Calculated properties

At the HSE06, with r2SCAN's spin-orbit correction level, As2TeSe2 (space group C2/m) shows a computed bandgap of the PV cell absorber of 0.93 eV. Experiment gives As2TeSe2 (amorphous) an optical gap of 1.0 eV (298 K, photon energy where absorption coefficient is about 8 cm-1, optical transmission). According to HSE06, with r2SCAN's spin-orbit correction, SbAsSe₃ (space group Pnma) has a computed bandgap of the PV cell absorber of 0.89 eV. At the G0W0 from r2SCAN, with r2SCAN's spin-orbit correction level, ordered Mg₀.₅Cd₀.₅Se (space group Pmn2₁) (light: 450, lifetime: 1, gap: G0W0, bands: semilocal) shows a computed bandgap of the PV cell absorber of 2.80 eV. According to HSE06, with r2SCAN's spin-orbit correction, AgPt2Se3 (space group P-3m1) has a computed bandgap of the PV cell absorber of 0.56 eV. At the HSE06, with r2SCAN's spin-orbit correction level, BaZnOSe (space group Cmcm) (light: lamp, lifetime: 1, gap: HSE06, bands: semilocal) shows a computed bandgap of the PV cell absorber of 2.97 eV. At the HSE06, with r2SCAN's spin-orbit correction level, Ga₂GeSe (space group I4̄2d) shows a computed bandgap of the PV cell absorber of 1.19 eV. According to HSE06, with r2SCAN's spin-orbit correction, Ag₂Ga₂TeS₃ (space group C2) has a computed bandgap of the PV cell absorber of 1.94 eV. At the HSE06, with r2SCAN's spin-orbit correction level, cadmium gallium aluminum sulfide (CdGaAlS₄) (space group I4̄) shows a computed bandgap of the PV cell absorber of 3.59 eV.